First-principles data

crystal  case  functional  electronic DOS in a window of about ±0.2 eV centered on the Fermi energy [states/eV per atom]
TaS2  sheet, two layers, turned 180°, S over Ta  PBEsol  0.744